Calculated properties

With DFT (r2SCAN), we obtain for neutral V$_{Zr}$ (14-fold site) in Zr$_4$PtCu [P4/mmm, No. 123] (vs. pure elements, 24 atoms/cell) a ΔE$_f$ of 3.17 eV.
Calculations on a neutral Sb vacancy (5-fold site) in La2PdNi4Sb3 [P-4m2] (30-atom cell, from the pure elements) with SevenNet-0 (machine-learned potential) yield a ΔE$_f$ of 2.44 eV.
Calculations on neutral V$_{Pb}$ in UPb$_2$TeO$_8$ [P2$_1$/c, No. 14] (vs. pure elements, 24 atoms/cell) with hybrid DFT (HSE06) (remark: doubtful: it includes the strain energy of another functional's geometry) yield a ΔE$_f$ of 5.28 eV.
With hybrid DFT (HSE06), we obtain for neutral O$_{i}$ in Pt$_2$Ge [I4/mmm, No. 139] (Ge-rich limit, 24-atom supercell) (remark: doubtful: it includes the strain energy of another functional's geometry) a ΔE$_f$ of 1.19 eV.
Calculations on neutral V$_{Y}$ in Y$_2$Fe$_3$Al [R$\bar{3}$m, No. 166] (vs. pure elements, 24 atoms/cell) with hybrid DFT (HSE06) (remark: doubtful: it includes the strain energy of another functional's geometry) yield a ΔE$_f$ of 1.47 eV.
Calculations on neutral V$_{N}$ in La$_2$YGaN [P4/mmm, No. 123] (vs. pure elements, 30 atoms/cell) with hybrid DFT (HSE06) (remark: doubtful: it includes the strain energy of another functional's geometry) yield a ΔE$_f$ of 4.13 eV.
With hybrid DFT (HSE06), we obtain for neutral V$_{N}$ (site 2 of 8) in YSc$_4$In$_3$N$_8$ [Pm, No. 6] (vs. pure elements, 32 atoms/cell) (remark: doubtful: it includes the strain energy of another functional's geometry) a ΔE$_f$ of 3.54 eV.
Calculations on neutral H$_{i}$ in AuAg$_{14}$Zn [Amm2, No. 38] (vs. pure elements, 32 atoms/cell) with DFT (r2SCAN) yield a ΔE$_f$ of 0.74 eV.
With DFT (PBEsol), we obtain for a neutral N vacancy in Y6Al2N [Fm-3m] (36-atom cell, from the pure elements) a ΔE$_f$ of 4.24 eV.
With PET-MAD-S 1.6 (machine-learned potential), we obtain for neutral V$_{Pt}$ in Ba$_2$PtGa [R3m, No. 160] (vs. pure elements, 28 atoms/cell) a ΔE$_f$ of 2.31 eV.
Calculations on neutral V$_{Al}$ (site 1 of 4) in Sr$_3$CaAl$_8$ [P3m1, No. 156] (vs. pure elements, 36 atoms/cell) with DFT (PBEsol) yield a ΔE$_f$ of 1.41 eV.
With PET-MAD-S 1.6 (machine-learned potential), we obtain for neutral W$_{Ru}$ (site 2 of 2) in VWRu$_6$ [P$\bar{6}$m2, No. 187] (vs. pure elements, 24 atoms/cell) a ΔE$_f$ of 0.36 eV.
With MACE-MPA-0 (machine-learned potential), we obtain for neutral Pt$_{Se}$ (next to 3 Pt) in SnPt$_2$S$_2$Se$_4$ [C2/m, No. 12] (vs. pure elements, 27 atoms/cell) (remark: doubtful: it includes the strain energy of another functional's geometry) a ΔE$_f$ of 1.93 eV.
With PET-OMat-S (machine-learned potential), we obtain for neutral K$_{i}$ in K$_5$PdO$_2$Br [P4/mmm, No. 123] (vs. pure elements, 36 atoms/cell) a ΔE$_f$ of 0.91 eV.
Calculations on neutral As$_{Ga}$ (site 3 of 6) in Ga$_6$AlAs$_6$Sb [R3m, No. 160] (vs. pure elements, 42 atoms/cell) with SevenNet-0 (machine-learned potential) yield a ΔE$_f$ of 1.35 eV.
With optB88-vdW, we obtain for neutral Ta$_{Mo}$ (site 2 of 2) in Ta$_2$Mo$_2$S$_3$Se$_5$ [P3m1, No. 156] (vs. pure elements, 36 atoms/cell) (remark: doubtful: it includes the strain energy of another functional's geometry) a ΔE$_f$ of -0.29 eV.
With DFT (r2SCAN), we obtain for neutral V$_{Nb}$ (next to 1 C and 5 N) in TiNbCN [P4mm, No. 99] (vs. pure elements, 32 atoms/cell) a ΔE$_f$ of 2.39 eV.
With DFT (LDA), we obtain for neutral V$_{S}$ (site 1 of 3) in Mg$_2$Zn$_3$S$_5$ [I$\bar{4}$m2, No. 119] (vs. pure elements, 50 atoms/cell) (remark: doubtful: it includes the strain energy of another functional's geometry) a ΔE$_f$ of 4.30 eV.
Calculations on neutral V$_{Sn}$ in SnGeSi$_2$O$_8$ [P$\bar{4}$, No. 81] (vs. pure elements, 48 atoms/cell) with DFT (PBEsol) yield a ΔE$_f$ of 8.79 eV.
With DFT (LDA), we obtain for neutral Ge$_{i}$ in GeSi$_7$ [P1, No. 1] (Si-rich limit, 32-atom supercell) (remark: doubtful: it includes the strain energy of another functional's geometry) a ΔE$_f$ of 3.23 eV.
Calculations on neutral Ti$_{Ir}$ in ScTiIrNi [F$\bar{4}$3m, No. 216] (vs. pure elements, 32 atoms/cell) with MACE-MPA-0 (machine-learned potential) yield a ΔE$_f$ of 2.67 eV.
With TM, we obtain for neutral Xe$_{i}$ in Rb$_3$TaS$_2$Se$_2$ [Fmm2, No. 42] (vs. pure elements, 32 atoms/cell) (remark: doubtful: it includes the strain energy of another functional's geometry) a ΔE$_f$ of 1.62 eV.
With TM, we obtain for neutral Mo$_{W}$ (next to 4 Mo and 4 W) in TaW$_2$Mo [F$\bar{4}$3m, No. 216] (vs. pure elements, 32 atoms/cell) (remark: doubtful: it includes the strain energy of another functional's geometry) a ΔE$_f$ of 0.09 eV.
With DFT (PBEsol), we obtain for neutral Ag$_{i}$ in Ag$_3$VS$_3$Se [R3m, No. 160] (vs. pure elements, 32 atoms/cell) a ΔE$_f$ of 0.87 eV.